DFT results

We ran B2GP-PLYP-D3(BJ)//ωB97X-D3(BJ) on the gas-phase dissociative ionization e⁻ + SnCl2(thf) → SnCl(thf) + Cl⁺ + 2 e⁻ (thf: tetrahydrofuran) (remark: not checked against measurements) and found that its thermodynamic threshold (T = 0 K) is 17.00 eV.